- N_Si near the SiO2/Si(001) interface, depth 1.5 Å in Si (interface 2), 2 O + 2 Si coordination: HISS (remark: one site in one model; a nearby site is lower; a lower state of another sort isn't counted; includes a wider rearrangement of the stack; its rebonding leaves an atom further out short of a bond; the same calculation in HSE06 missed its lab check) (0/-1) charge transition level above the Si VBM 0.72 eV
- 3C-SiC, Si-site W (W(Si)), M_tot = 0 μ_B at q = +2, M_tot = 1 μ_B at q = +1: DD-r2SCAN (remark: such values missed their lab check) relaxation energy in charge state +2, from the equilibrium geometry of charge state +1 0.33 eV, mean number of phonons emitted (Huang–Rhys factor) on relaxing in charge state +2 from the charge +1 geometry 3.9, ħΩ (charge +2, +2/+1 configuration coordinate) 79 meV, relaxation energy in charge state +1, from the equilibrium geometry of charge state +2 0.33 eV, mean number of phonons emitted (Huang–Rhys factor) on relaxing in charge state +1 from the charge +2 geometry 3.9, ħΩ (charge +1, +2/+1 configuration coordinate) 78 meV
- amorphous SiOCN with 11 at.% H (Si40O40N18C10H14 model), reaction Si-O + HCl → Si-Cl + H-O of one molecule with one Si-O bond, single site chosen for a low-energy transition state: bond length 1.62 Å, Si under attack with 3 O and 1 N neighbors, departing O with 2 Si neighbors and a bond angle of 111°: r2SCAN+rVV10 (remark: not checked against measurements; the glass is a bond-switching model) insertion energy of the intact molecule from the gas phase to a site beside the bond in the empty glass -0.43 eV
- unsupported 6-cation-layer Hf0.5Zr0.5O2 (-111) slab cleaved from the monoclinic P21/c phase, Hf and Zr in alternate planes, with 2 H2O taken up on each face, doped with 2 La for Hf and 1 O vacancy per 44 Å² cell, dopants in the outermost cation layer at the face with the higher vacuum level before doping: PBEsol on r2SCAN+rVV10 geometries (remark: not checked against measurements; includes a lasting rearrangement of the host) energy to incorporate lanthanum from hexagonal La2O3 while expelling monoclinic HfO2 -0.211 eV per La
- cubic GaAs (gallium arsenide) in F-43m, cubic, perfect screw dislocation, Burgers vector 1/2⟨110⟩, line along ⟨110⟩, core structure: glide set, reconstructed with a double period, dipole array with cores 20 Å apart: DFT (r2SCAN) (remark: not checked against measurements) most acute bond angle at the dislocation core 91 degrees, maximum bond angle at the dislocation core 127 degrees, (ΔV/V_bulk)_min of the atomic Voronoi cells at the core -3.6 %, maximum Voronoi volumetric strain of an atom in the core, relative to bulk 5.7 %
- bare Cu(111), surface Cu atom (bonded to 9 Cu, and to Ga of the adsorbate; 0.1 Å below the adsorbate-free surface's top heavy atom) beside intact adsorbed GaF3, coverage 1.14 per nm²: r2SCAN ΔSCF on r2SCAN+rVV10 geometries (remark: its lab check passed, but had no case like this) Cu 2p3/2 core-level binding energy (CLBE, Fermi-level reference, aligned to one measured peak) 932.98 eV, XPS chemical shift of Cu 2p3/2 from the substrate component 0.17 eV, Cu 2p3/2 CLS in the initial-state approximation, relative to the substrate peak 0.28 eV, Cu 2p3/2 final-state shift vs. the substrate line -0.11 eV
- the aqueous cleavage of the Si-F bond of Si(OSiH3)3-F (a cluster model of fluorinated SiO2) by OH⁻, 3 further explicit waters, etchant at 1 mol/L, associative path: ωB97M-V/SMD//B3LYP-D4 (remark: this method missed its lab check; no saddle was found, so a constrained structure stands in for it) electronic energy of the first transition state (Si-O bond formation) relative to the separated reactants -42.1 kJ mol⁻¹
- substrate-free ZrO2 film 6 cation layers thick, cut parallel to the (100) plane of the antipolar Pbca crystal, indexing cell 10.1 Å × 5.3 Å × 5.1 Å, HCl uptake of 2 per 27 Å² per side: HSE06 on r2SCAN+rVV10 geometries (remark: not checked against measurements; the bare film is only metastable; sensitive to the arrangement of H) ionization energy shift with respect to the bare film (referenced to the bulk band edge, average of both faces) 1.12 eV
- TaN in P-6m2, Pt on Ta's site, rich limits set by the pure elements or spontaneous vacancies, ignoring other compounds: RPBE on r2SCAN geometries (remark: not checked against measurements) dissolution energy of Pt from bulk Pt (Ta-rich) 4.39 eV, dissolution energy of Pt from bulk Pt (N-rich) 2.50 eV
- indiffusion of atomic nitrogen at the nickel/silicon-terminated NiSi(010) surface, lattice setting b < a < c, 1.7 × 10¹⁴ N atoms/cm², initial state the most stable site at depth ≤ 2.15 Å, final state the most stable site at depth 2.15–4.3 Å: RPBE on rescaled rev-vdW-DF2 geometries (remark: not checked against measurements; a host atom moved far off its site; metastable, as a structure with a displaced host atom lies lower; the saddle leads to a state with a displaced host atom; not the effective barrier, as the route passes a lower minimum that would trap the atom) transition-state energy relative to the initial state, excluding zero-point energy 0.88 eV
- reaction Si2Cl6* → 2 SiCl3* on Co/Si-terminated CoSi(100) precovered with 2.6 Me-amd per nm², 1.56 nm² cell, Me-amd: N,N'-dimethylacetamidinate: harmonic transition-state theory on RPBE//rev-vdW-DF2 (remark: the barrier may be too high, as the path starts above the reactants' lowest state; the barrier may be too low, as DFT didn't follow the whole path; may be too fast, as any rise to the separated fragments isn't counted; the reactant is unbound in this method, so this means little) log10 of the forward rate constant in s⁻¹ at 200 °C 7.5, log10 of the forward rate constant in s⁻¹ at 300 °C 8.7, log10 of the forward rate constant in s⁻¹ at 400 °C 9.5
- fluorinated anatase TiO2(101), with 5.2 terminal F and 5.2 bridging F per nm², recoil ejection of F from the surface, outermost F atom with 1 F-Ti bond to the surface, recoil along the outward surface normal, 1.16 nm² cell, 0 K: DFT (r2SCAN) (remark: not checked against measurements) vertical dissociation energy for removing a neutral fluorine atom at fixed geometry 5.56 eV
- aqueous cleavage of the Si-N bond of SiCl(OH)2-NHSiH3 (a cluster model of nitride with leftover Cl) by F⁻, 3 additional explicit water molecules, 1 M etchant, associative mechanism: ωB97M-V/SMD//B3LYP-D4 (remark: this method missed its lab check; ωB97M-V's Si-N barriers are far below those from measured etch rates) gas-phase electronic component of the free-energy barrier at 25 °C 102.1 kJ mol⁻¹, continuum solvation contribution to ΔG‡ at 25 °C -18.9 kJ mol⁻¹, zero-point energy contribution to the Gibbs free energy of activation at 25 °C -8.7 kJ mol⁻¹, finite-temperature enthalpy correction to the Gibbs free energy barrier (without ZPVE) at 25 °C -4.4 kJ mol⁻¹, −TΔ‡S (25 °C) 8.6 kJ mol⁻¹
- SiO2 on biaxially strained Si0.5Ge0.5(001) (in-plane lattice constant of Si), Si dangling bond (backed by two Si and one Ge, a centre of the Pb family) with added F near the interface, in the Si0.5Ge0.5, 0.9 Å away from interface 1: HISS (remark: one site in one model; the site was built around H, so may be tight; a lower structure may be missing; the passivant doesn't stay bonded at the defect; the defect moves or rebonds away from this site; its rebonding leaves an atom further out short of a bond; not checked against measurements) Eb(F) at constant q = -1 (vs. free F atom, Eb > 0 means bound) 3.72 eV
- cubic TiN (titanium nitride) in Fm-3m, cubic, Cd diffusing by the vacancy mechanism, Ti-substitutional, in a pair with V_Ti, rich limits at Δμi = 0 or zero vacancy formation energy, whichever is reached first, without other compounds: RPBE on r2SCAN geometries (remark: the same calculation in r2SCAN missed its lab check; diffusion in real samples may be far faster) activation energy of diffusion with equilibrium vacancies, Ti-rich 4.93 eV, activation energy of diffusion with equilibrium vacancies, N-rich 3.16 eV
- C diffusion along the coincidence interface of Rh(111) with Ta-terminated WC-type TaN(0001), 16:13 coincidence cell, rotation angle 13.9°, TaN strained by 1.5% and 1.5%: DFT (r2SCAN) (remark: this method missed its lab check; an idealized interface; metastable, as the host can rebuild around the defect) segregation energy from the energetically most favorable site in bulk rhodium (negative if exothermic) -0.78 eV
- transition state of the gas-phase reaction Hf(CH3O)(MeCp)2(CH3) + HOSiH2OSiH2OH → Hf(OSiH2OSiH2OH)(CH3O)(MeCp)(CH3) + MeCpH, singlet path, step 1 of 2; path: direct proton transfer from the second OH; second reactant: a molecular model of a pair of neighbouring silanols; surface modeled: silica; MeCpH: 1-methylcyclopentadiene: ωB97X-D3(BJ) Hf-C bond length (bond that breaks during the reaction) 3.24 angstrom, MBO of the Hf–C bond that breaks in the reaction 0.29, H-O distance (shorter bond that the reaction breaks) 1.00 Å, H-O Mayer bond order (shorter bond that the reaction breaks) 0.78, H-O distance (longer bond that the reaction breaks) 1.18 Å, H-O Mayer bond order (longer bond that the reaction breaks) 0.40
- gaseous SiMe2(OMe), name: methoxodimethylsilicon: binary-encounter-Bethe (BEB) theory on G0W0 levels//ωB97X-D3(BJ) (remark: this method missed its lab check) peak total electron-impact ionisation cross-section 14.7 Å²
- gaseous SbCl3(py), name: trichloro(pyridine)antimony: binary-encounter-Bethe (BEB) theory on G0W0 levels//ωB97X-D3(BJ) (remark: this method missed its lab check) peak total electron-impact ionisation cross-section 28.4 Å²
- cubic RuSi (ruthenium silicide) in Pm-3m, cubic, (123)[11-1] shear loading, all other σij = 0: DFT (r2SCAN) ΔV/V0 at shear strain γ = 1.4% 0.0 %, ΔV/V0 at shear strain γ = 3.5% 0.1 %, ΔV/V0 at shear strain γ = 7% 0.5 %, ΔV/V0 at shear strain γ = 10.5% 1.0 %
- MoO2Cl2 on fluorinated wurtzite ZnO(0001) (5.6 bridging F/nm²), not dissociated, surface concentration 0.92E14 cm-2: ωB97M-V//r2SCAN+rVV10 (remark: not checked against measurements; the slab has an unscreened polarization field; a bond of the surface opens) Ead (negative values indicate attraction to the surface) -2.08 eV
- p(2×2)-O on Ir(111) at a quarter monolayer in fcc hollows, band of the Ru-C stretch of CH bonded to two C and Ru (one mode per cell) at the reacting site after the step RuCp2 → C10H9Ru* + H* (RuCp2 dissociates at a C-H bond of a ring), computational cell 1.0 nm² in area: rev-vdW-DF2 (remark: such values missed their lab check in r2SCAN+rVV10; the product may have lower forms) vibrational frequency in the harmonic approximation 421 1/cm
- adsorbed Al(CH2CHCH2)I on Al-terminated NiAl(100): rev-vdW-DF2 ΔΦ_ads at an area of 1.0 nm² per adsorbate 0.08 eV, largest harmonic frequency of the adsorbed species 2937 1/cm
- fluorinated m-ZrO2(-111), F areal density 18.0 × 10¹⁴ cm⁻², reaction Zr* + F* + Ga(NMe2)3(g) → Zr(NMe2)* + GaF(NMe2)2(g) at a top Zr atom (originally bonded to 6 F; already out on the surface, 6.4 Å from its lattice site), reconstructed surface, 1.33 nm² cell: ωB97M-V//r2SCAN+rVV10 (remark: not checked against measurements; includes a rearrangement of the surface; the surface has many rebuilt forms, and lower ones may exist; the surface is metastable, as it has a lower form) reaction energy of ligand uptake -0.01 eV
- pristine Al(111), surface Al atom (bonded to 6 Al, and to C of the adsorbate; 0.6 Å above the adsorbate-free surface's top heavy atom) beside the adsorbed product of the step AlMe3 → AlMe2* + Me*, surface coverage 0.91 nm⁻²: r2SCAN+rVV10 (remark: the product may have lower forms) min. Al-Al bond distance 2.88 angstrom, Al-Al bond length (max) 2.89 angstrom, surface–adsorbate Al–C bond length 2.01 angstrom
- a-InGaO (In:Ga = 2:1), In atom (bonded to 5 O; 2.83 Å from the defect) at an O vacancy (charge +2; the missing O was bonded to 2 In and 1 Ga; nearest metals Ga at 1.9 Å, In at 2.5 Å, In at 2.8 Å, In at 3.2 Å and In at 3.6 Å): HSE06 on r2SCAN geometries (remark: such values missed their lab check, which had only other elements; a learned potential made the glass; includes a lasting rearrangement of the glass) ¹¹⁵In C_Q 205 MHz
- H at an interstitial site near the interface between (001)-oriented bixbyite In2O3 and an amorphous Al2O3 overlayer, d = 4.9 Å from interface 2 into a-Al2O3, bonding: 1 O (q = +1), 2 Al (q = -1): DFT (r2SCAN) (remark: one site in one model; a metastable level in HSE06; its depth differs with its charge; the same calculation in HSE06 missed its lab check) ε(0/-1) relative to the valence band maximum of bixbyite In2O3 1.66 eV
- amorphous In-Ga-Zn oxide (In:Ga:Zn = 1:2:1), O atom (bonded to 2 Ga and 1 Zn; 3.19 Å from the defect) at an O vacancy (charge +2; the missing O was bonded to 1 In and 2 Ga; nearest metals Ga at 2.1 Å, Ga at 2.3 Å, In at 3.2 Å, In at 3.4 Å and Ga at 3.5 Å): LAK on r2SCAN geometries (remark: such values missed their lab check; a learned potential made the glass; the structure isn't a minimum in HSE06; includes a lasting rearrangement of the glass) nuclear quadrupole coupling constant C_Q of ¹⁷O 5.74 MHz
- Ta_Ti-doped cubic SrTiO3 (Pm-3m) at 12.5% Ti-site occupancy (2.1×10^21 cm^-3), periodic dopants in the neutral charge state, lattice vectors of the r2SCAN-relaxed undoped host, spin-orbit effects omitted: LAK on r2SCAN geometries (remark: not checked against measurements; forms that distort the whole host were lower) Fermi level position above the conduction band edge of the undoped host in the rigid-band approximation (RBA) at the same electron count 0.214 eV, N(EF) of the undoped host with rigid bands filled to the same electron concentration 1.7e+22 per eV per cm³
- amorphous In-Ga-Zn oxide (In:Ga:Zn = 10:1:1), nearest metal to an H on metal at an O vacancy holding one H (charge -1; with two electrons trapped on metals): r2SCAN ΔSCF (remark: not checked against measurements; a learned potential made the glass; most sites may ionize in a larger cell; some sites aren't minima in HSE06; some sites include a lasting rearrangement of the glass; most sites are probably less stable than at charge +1) site-to-site variation (1σ) in the In 3d core-level shift across the 17 sites where the atom in question is In 0.24 eV
- 4H polytype of SiC (P6₃mc) with manganese substituted for 6.25% of its carbon atoms (3.0×10²¹ dopants per cm³), periodic array of neutral dopants, site beside 4 Si (hexagonal), at the undoped r2SCAN lattice, a competing form, site symmetry 3m: DFT (r2SCAN) (remark: not checked against measurements) energy relative to the preferred form with site symmetry m 0.25 eV, mean radius R1 of the first coordination shell of Mn 2.312 angstrom, d_min(Mn–NN) 2.067 angstrom, longest first-neighbour distance around the manganese atom 3.049 angstrom, Mn off-center displacement 1.29 angstrom, net magnetic moment per dopant 1 μ_B
- Si0.5Ge0.5(100)-(2×1):Cl surface with one Cl bonded to each dimer atom, one impact of a neutral 50 eV Ar atom, incident normally, aim point 0.1 Å from the uppermost atom, Cl, path passing Cl 2.0 Å above the top at 0.10 Å and Ge at the top at 0.75 Å, slab at 0 K, at the instant the projectile feels the largest force: r2SCAN molecular dynamics (remark: one trajectory, not a mean) net force on the projectile 81.0 eV/Å, separation between the projectile and its nearest Cl neighbour 1.33 angstrom, E_kin of the projectile 12.84 eV